crystal, system, method, remark, result
MoO2(C2H4)F(ads) on Mo(110), -, optB88-vdW//rev-vdW-DF2, the same calculation in rev-vdW-DF2 missed its lab check, "formation energy referenced to solid Mo and gas-phase CH4, HF, H2O and H2 -2.88 eV"
dmpd adsorbed on Ru(0001), "dmpd: 2,4-dimethylpentadienyl", optB88-vdW//rev-vdW-DF2, the same calculation in rev-vdW-DF2 missed its lab check, energy of formation from CH4(g) and H2(g) 4.18 eV
N_O in a-InGaZnO4, "O site originally coordinated by Zn (1.96 Å) and two In (2.03, 2.08 Å), E_F at the CBM, referenced to ½N2 and ½O2", r²SCAN, "a learned potential made the glass; not checked against measurements, and a related check on crystals missed; one site in one model; in a larger cell the conduction band may take its electrons", charged-state formation energy (q = -1) 4.43 eV